Task: estimate the PBEsol on HSE06 geometries result for P_N in wurtzite gallium(III) nitride (charge +1, spin 1/2, about C1 symmetry, nucleus: P with 4 Ga at 2.23 to 2.29 Å, part of the defect and with the most spin) (remark: the isotropic part lacks core polarization; in a test radical the isotropic part was over 25% off the all-electron value).
Answer: isotropic hfcc a(³¹P) 39.3 MHz and ³¹P anisotropic hyperfine coupling constant b (A∥ = a + 2b) 84.5 MHz

Q: What does optB88-vdW//rev-vdW-DF2 give for C2H5* → CH3* + CH2* over the Si-terminated (011) facet of PtSi (b < a < c) (remark: not checked against measurements)?
A: The ΔE of reaction with adsorbates at infinite separation is 0.36 eV.

Task: estimate the r2SCAN+rVV10 result for zinc blende Ga0.75Sc0.25N with In on 16.7% of the cation sites (stress-free, one quasi-random Ga28Sc12In8N48 cell).
Answer: Bader charge of Ga (average) 1.63 e, Bader charge of Sc (average) 1.88 e, Bader charge of In (average) 1.51 e and Bader charge of N (average) -1.67 e

Task: estimate the rev-vdW-DF2 result for SiIOCH(CH2N(CH3)2)(CH3)* → SiOCH(CH2N(CH3)2)(CH3)* + I* on the Ni-terminated δ-Ni2Si(100) surface (b < a < c) (remark: this method missed its lab check; the saddle is mainly another motion than the bond's breaking).
Answer: transition-state energy relative to the adsorbed reactant 0.17 eV

Q: What does vdW-DF2 give for Me2NH on bare Pd(111) (coverage 0.95 per nm², intact)?
A: The shortest bond length between an N atom of the adsorbate and an Pd atom of the surface is 2.28 Å.

Q: What does HSE06 on r2SCAN geometries give for an O atom (bonded to 3 In and 1 Zn; 3.77 Å from the defect) at interstitial H (charge -1; as a hydroxyl; nearest metals Zn at 2.7 Å, Ga at 2.7 Å, Zn at 2.7 Å, In at 2.8 Å and In at 3.0 Å) in amorphous indium gallium zinc oxide with an atomic ratio of In:Ga:Zn = 4:2:3 (remark: such values missed their lab check; a learned potential made the glass; metals trap two of the electrons, and in HSE06 such forms are almost never as stable as charge +1; includes a lasting rearrangement of the glass)?
A: The oxygen-17 quadrupolar coupling C_Q is 2.27 MHz.

Task: estimate the B3LYP-D4/C-PCM result for the third transition state in the aqueous cleavage of the Ge-Si bond of Ge(OSiH3)2(SiH3)-SiH3 (a cluster model of SiGe under its native oxide) by F⁻ (3 further explicit waters, etchant at 1 mol/L, associative path; at this point: H transfer).
Answer: Ge(central)–Si(leaving) bond length 4.217 Å and imaginary-mode frequency ν_i (magnitude) 718 cm^-1

Task: estimate the PBE0-D3(BJ)//ωB97X-D3(BJ) result for gas-phase Pt(CO)(PF3)⁺ production via e⁻ + Pt(CO)2(PF3) → Pt(CO)(PF3)⁺ + CO + 2e⁻ (remark: not checked against measurements).
Answer: thermodynamic threshold energy at 0 K 9.95 eV

Task: estimate the DD-PBE0 on HSE06 geometries result for the (V_Ga–V_P) defect complex in 3C-gallium(III) phosphide (charge -3, spin 1/2, about Cs symmetry, nucleus: Ga with 4 P at 2.35 to 2.37 Å, 3.98 Å from the atom with the most spin).
Answer: site spin magnetisation (Voronoi-cell integration) 0.025 electrons

Task: estimate the a collision-limit estimate on r2SCAN-D4//PBE0-D3(BJ) result for the gas-phase reaction Zr(iPr)(NMe2)3 → Zr(NMe2)3 + iPr (remark: not checked against measurements).
Answer: log10 of an upper bound on the high-pressure rate constant in s⁻¹ at 200 °C -6.6, log10 of an upper bound on the high-pressure rate constant in s⁻¹ at 300 °C -2.1 and log10 of an upper bound on the high-pressure rate constant in s⁻¹ at 400 °C 1.1

Task: estimate the DFT-r2SCAN result for Hf-substituted wurtzite Al0.75Sc0.25N (cation-site fraction 6.25%) with compensating cation vacancies (cation-site fraction 2.08%) ((0001) film at +1% biaxial strain, one quasi-random Al32Sc12Hf3N48 cell, single domain) (remark: the same calculation in r2SCAN+rVV10 missed its lab check).
Answer: effective thin-film piezoelectric coefficient d33,f (substrate-clamped, along the surface normal) 14.34 pm/V

Task: estimate the RPBE//r2SCAN+rVV10 result for the etch step (*Ge)2(*SiH)GeH + H(g) → (*Ge)(*SiH)GeH2 + *Ge• (H• breaking the Ge-Ge back bond) on Si0.5Ge0.5(100)-(2×1), with one H on each dimer atom (1.22 nm² cell) (remark: not checked against measurements; one random arrangement of the alloy).
Answer: energy of reaction, separated reactants to product -1.01 eV

Task: estimate the r2SCAN+rVV10 result for P21/c ZrO2 (clamped to the polar phase's (001) plane at 0% biaxial strain, in its own lowest orientation) (remark: not checked against measurements).
Answer: film energy relative to the polar orthorhombic phase (Pca2_1) film -30.3 meV per formula unit

Q: What does DFT-r2SCAN give for Co at the Σ13 (510)[001] symmetric tilt grain boundary in fcc Cu (substituting on the most compressed Cu site, one solute atom per 0.98 nm²) (remark: this method missed its lab check)?
A: The E_seg vs. substitutional solute in bulk Cu (E_seg < 0: segregation favored) is 0.09 eV.

Q: What does DFT-PBEsol give for the jump of one host Al atom into a neighboring Al vacancy in RhAl in Pm-3m (2.98 Å jump with fractional vector 1, 0, 0) (remark: not checked against measurements)?
A: The forward hop barrier is 2.11 eV.

Q: What does rev-vdW-DF2//r2SCAN+rVV10 give for CO2 adsorbate on non-crystalline SiO2 with an areal density of 4.1 OH groups per nm² (coverage 0.69 per nm², intact) (remark: the same calculation in r2SCAN+rVV10 missed its lab check; one small patch, and a learned potential made the glass; the surface is metastable, as it has a lower form; at best metastable, as a reacted form is lower in r2SCAN+rVV10)?
A: The electronic adsorption energy ΔE_ads, exothermic negative is -0.35 eV.